DFT results

1. Zn migration along the hcp Ru (10-12)[1-210] symmetric tilt GB: r2SCAN (remark: this method missed its lab check; may depend on the cell's width) barrier to zinc migration by an interstitial or interstitialcy mechanism along [1-210] 0.69 eV, barrier to zinc migration by an interstitial or interstitialcy mechanism along [10-1-1] 1.51 eV